Simulation summary

At the PBEsol level, the (1 0 0) facet of TaRu₂Ge in I4/mmm (10.3 Å thick film) shows a vacuum work function of 4.6 eV.

According to r2SCAN, Bi at the Si position in Cu₂SiS₃ in Cmc2₁ (1/6 substitution) has a substitution energy of 2.3 eV.

At the PBEsol+DMFT level, W₃Pd in Pm-3n shows a largest long-lived d-shell local moment in the paramagnetic state of 0.030 μ_B, a max. d-shell μ_inst of 0.901 μ_B and a quasiparticle mass enhancement of 1.010.

At the r2SCAN level, a film with its surfaces parallel to the (100) planes of Ni₃Ge (t ≈ 9 Å, outermost Ni atoms replaced with Ru) shows a density of states within about 0.2 eV of the Fermi energy of 1.090 states/eV per atom.

According to HSE06, SnGeSe₄ in P-42c has a length of lattice vector a of 6.029 Å and a c of 9.856 Å.

According to PBEsol, Sr₆IrRhC₆P₄N₂ in Pm has a transverse wave speed cT in a polycrystalline solid of 2.012 km/s and an elastic Debye temperature θD of 243.5 K.

According to RS-DDH, a neutral Fr interstitial in Fr2HCl in R-3m (28-atom cell) has a maximum atom-resolved spin moment of 0.013 μ_B.

According to HSE06, ZnCu₃Sn₃SiP₈ in C2 (remark: doubtful: it includes the strain energy of another functional's geometry) has a formation energy per atom of 0.0 eV/atom.

At the HSE06 level, the (0 0 1) facet of Ca₂NH in Fd-3m (12.5 Å thick film) shows a calculated smallest valence-to-conduction band gap at the same k-point of 2.325 eV.

At the r2SCAN level, Cr substituting for V in D022 VAl3 in I4/mmm (20% Cr) shows a density of states within about 0.4 eV of the Fermi energy of 0.295 states/eV per atom, an electron spin polarization in an energy window around EF of 11.50 %, a net spin magnetic moment per cell of 1.133 μ_B and a maximum atom-resolved spin moment of 2.010 μ_B.

At the HSE12s level, the (010) surface of Sc3CoCu2 in Cmmm (6.7 Å film) (remark: doubtful) shows a maximum atom-resolved spin moment of 1.775 μ_B.

At the HISS level, the (1 1 0) facet of Ca₂ZnGa₆ in C2/m (20.1 Å thick film) shows a calculated band-gap energy of 0.0 eV.

According to LDA, MoCr₄ in I4/m (remark: doubtful: it includes the strain energy of another functional's geometry) has a formation energy per atom of 0.1 eV/atom.

At the LDA level, the (001) surface of AgInBi in Immm (11.7 Å film) shows a surface energy γ of 0.9 J/m^2.

According to MS-PBEl, a neutral Al vacancy (next to 1 N) in GaAl2N2As in P1 (24-atom cell, from the pure elements) (remark: doubtful: it includes the strain energy of another functional's geometry) has a defect formation enthalpy ΔHf of 1.7 eV.

According to r²SCAN+rVV10, the (1 1 0) facet of FeCoNi₄ in Pmm2 (6.0 Å thick film) (remark: doubtful: it includes the strain energy of another functional's geometry) has a surface energy γ of 2.5 J/m^2.

According to PBEsol, the (1 1 1) facet of Mg₂Sc₆N in Fm-3m (10.4 Å thick film) has a surface energy γ of 1.3 J/m^2.

At the r2SCAN level, W2Si in Fddd shows a formation energy per atom of -0.2 eV/atom.

At the HSE06 level, Fe at the Rh position in LiRhGa₂ in Fm-3m (1/8 substitution) (remark: doubtful) shows a net spin magnetic moment per cell of 2.393 μ_B.

According to HSEsol, the (0 1 0) facet of GeSiO₄ in Cmmm (15.3 Å thick film) has a calculated band-gap energy of 4.3 eV.

According to r²SCAN+rVV10, the (1 1 0) facet of Hf₂TaNi in P4/mmm (11.0 Å thick film) has a vacuum work function of 4.3 eV.

According to HSEsol, TiRu₂Pt₂Al₃ in P4mm has a density of states within about 0.4 eV of the Fermi energy of 0.201 states/eV per atom.

At the HSE06 level, Sc₂TeS in R3m shows a density of states within about 0.2 eV of the Fermi energy of 0.156 states/eV per atom and an avg. Fermi velocity vF of 3.267 10⁵ m/s.

According to HSE06, Nb at the Ta position in ScGe₂TaO₈ in I-4 (1/4 substitution) has a calculated largest eigenvalue gap in the neighborhood of the Fermi level of 4.662 eV and a calculated E_LUMO − E_HOMO of 4.662 eV.